ScGe3 [Cmcm, orthorhombic], (001)-oriented surface, 3.8 Å thick film by r2SCAN+SOC → work function 4.21 eV